Computed values

| Compound | Case | Functional | Remark | Result |
|---|---|---|---|---|
| free-standing (001) slab of polar orthorhombic (Pca21) Hf0.5Zr0.5O2 with 6 cation layers | P ∥ c, Hf/Zr layer-ordered, 1×2 supercell, passivated by 2 OH⁻ on the +P face and 2 H⁺ on the −P face, 2 La_Hf + 1 V_O per 53 Å², dopants in the central layers | one-shot HSE06 on r2SCAN+rVV10 orbitals and geometries | not checked against measurements; includes a rearrangement of a face | solution energy E_sol of La from hexagonal La2O3, with release of monoclinic HfO2 0.061 eV per La |
| a free-standing (101) film of 6 cation layers cut from tetragonal (P42/nmc) ZrO2 | indexed on a 3.6 × 3.6 × 5.2 Å cell, bare, doped with 1 La for Zr and 1 F for O per 45 Å² cell, dopants in the outermost cation layer | r2SCAN on r2SCAN+rVV10 geometries | not checked against measurements | ΔE_sol for host + hexagonal La2O3 + HF → La-doped host + monoclinic ZrO2 + H2O -2.728 eV per La; Δ(E_vac,near − E_vac,far) on doping (faces near to and far from the dopants) -0.42 eV |